First-principles data

formula, space group, experiment, method, remark, formation energy per atom [eV atom⁻¹]
Ag3Bi2Ce, #164, -, PET-OMat-S (machine-learned potential), -, -0.2
CdHgSe8Zn6, #111, -, PBEsol, -, -0.6
GaGeRu, #216, -, r²SCAN, -, -0.1
In2O3, P63/mmc, "In2O3 (bixbyite, Ia-3): formation enthalpy = -926 kJ/mol", BLYP, -, -1.6
YTi2Rh3, P4/mmm, -, PBEsol, -, -0.8
B2Ga5InSb8, #160, -, r²SCAN, -, 0.1
CdI6Sr2, #12, -, HSE06, doubtful: it includes the strain energy of another functional's geometry, -1.6
Ba2ZnO3, Pnma, -, PBEsol, -, -2.3